At the r²SCAN level, LaY15O24 (lanthanum yttrium oxide) (C2) shows a square of the largest thickness-shear coupling factor k of 0.1 %, a maximum e_31,f of a clamped film of 0.05 C/m2 and an energy harvesting figure of merit in the optimum orientation of 0.02 GPa.

According to r²SCAN, Ba3EuRu2O9 (barium europium ruthenium oxide) (P6_3/mmc) (calculated at 300 K) has a 100 × F_cubic/F_harmonic at classical thermal displacements of 18, a four-phonon percentage of the total scattering rate of heat-carrying phonons of 17 and a coherences' conductivity κ_C as a percentage of total lattice thermal conductivity of 33.